[DD-r2SCAN] ZB GaAs, Se–vacancy complex (Se_As–V_As), overall spin moment 0 μB when the defect charge is +2, 1 μB when it is +1 (remark: one charge is never the lowest (negative U); the pair isn't bound at some charges): transition level above valence band (+2/+1) = 0.54 eV, transition level below conduction band (+2/+1) = 0.81 eV